Task: estimate the DFT-r2SCAN result for BiSrO₂Cl in Cmcm, no. 63.
Answer: density 6.03 g/cm³, energy above competing phases -53 meV/atom and cohesive energy 4.44 eV/atom

Q: What does DFT-r2SCAN give for Ag₂Sr in Fd3̄m, no. 227?
A: The energy of formation is -0.2 eV/atom.

Q: What does DFT-r2SCAN give for Pd₃BaP in P4/nmm, no. 129?
A: The share of sunlight that a flat surface absorbs is 53 %, the plasmonic quality −ε1/ε2 at 633 nm is 0.00, the reflectance at 633 nm is 49 %, the transmittance of daylight through a film 10 nm thick is 30 %, the contrast of the reflectance between polarisations at 633 nm is 9 points and the ratio of the second-greatest to the greatest of the three principal plasma energies is 1.

Q: What does DFT-r2SCAN give for M-niobium pentoxide in I4/mmm, no. 139?
A: The electronic permittivity is 4.81, the lowest optical vibration is -85 cm⁻¹, the highest vibration at Γ, with the longitudinal shift is 1017 cm⁻¹, the largest principal refractive index is 2.27 and the largest principal Born charge of Nb is 10.25 e.

Task: estimate the DFT-r2SCAN result for Th(UO2)6(SO4)8 in Fm-3.
Answer: electronic permittivity 2.31, lowest optical vibration -31 cm⁻¹ and highest vibration at Γ, with the longitudinal shift 1263 cm⁻¹

Q: What does r²SCAN, for one domain at 0 K give for lithium orthoniobate (Li₃NbO₄) in Pmn2₁, no. 31?
A: The size of the longitudinal piezoelectric coefficient d along c is 43.6 pC/N.

Q: What does DFT-r2SCAN give for SnYb₂Ge₂ in P4/mbm, no. 127?
A: The net moment is 0.0 μB/atom.

Q: What does r²SCAN+rVV10 give for RhLu in Pm3̄m, no. 221?
A: The theoretical band gap is 0.0 eV.